DFT results

LiCo2GaS4 (I-42m, #121) was studied in hybrid DFT (HSE06), where its mass per unit volume equals 3.413 g/cm3, its average nearest-neighbour interatomic distance equals 2.312 angstrom, its lattice constant a equals 5.449 angstrom, its c lattice constant equals 10.58 angstrom and its average distance from the S site to its 4 nearest neighbors equals 2.337 angstrom.